[HSE06] interstitial B near the interface of SiO2 on Si3N4, 1.1 Å into the amorphous Si3N4 from interface 2, bonded to 1 N + 2 O at charge +3, bonded to 1 N + 1 O + 1 Si at charge -1 (remark: one site in one model; includes a wider rearrangement of the stack; its rebonding leaves an atom further out short of a bond; this method missed its lab check): (+3/+1) charge transition level above the VBM of amorphous Si3N4 = 1.20 eV, depth of the (+3/+1) defect level below the conduction band edge of amorphous Si3N4 = 3.25 eV, (+3/+1) charge transition level above the VBM of amorphous SiO2 = 3.53 eV, depth of the (+3/+1) defect level below the conduction band edge of amorphous SiO2 = 3.95 eV